First-principles data

We ran HSE06 on r²SCAN geometries on Ti substituting for Ge at the 90° Shockley partial in germanium in Fd3̄m (Burgers vector 1/6⟨112⟩, line along ⟨110⟩, glide plane (111), core structure: glide set, with the double-period reconstruction, one defect per 16.1 Å of line) (remark: the same calculation in r2SCAN missed its lab check in Si; an electronic state is unsure) and found that its defect–dislocation interaction energy, attraction counted as positive, Fermi energy 0.04 eV above the valence band edge is 1.06 eV and its defect–dislocation interaction energy, attraction counted as positive, Fermi energy 0.61 eV above the valence band edge is 1.27 eV.

We ran HSE06 on r²SCAN geometries on P on Si's site at the threading edge (a-type) dislocation in SiC in P63mc (4H polytype, Burgers vector 1/3⟨11-20⟩, line along [0001], glide plane (1-100), lowest core structure found, one defect per 10.1 Å of line) (remark: the same calculation in r2SCAN missed its lab check in Si; may not be converged with the cell's size; a better reconstructed core would probably bind less) and found that its defect–dislocation interaction energy, attraction counted as positive, Fermi energy 0.97 eV above the valence band edge is 1.05 eV and its defect–dislocation interaction energy, attraction counted as positive, Fermi energy 1.89 eV above the valence band edge is 1.73 eV.

When Ga-site Cr at a perfect (undissociated) screw dislocation in gallium arsenide in F4̄3m (Burgers vector 1/2⟨110⟩, line along ⟨110⟩, core structure: glide set, reconstructed with a double period, one defect per 16.0 Å of line) is calculated with dielectric-dependent r²SCAN hybrid on r²SCAN geometries (remark: the same calculation in r2SCAN missed its lab check in Si), the binding energy to the dislocation in charge state -1 (positive = attractive) is 1.12 eV.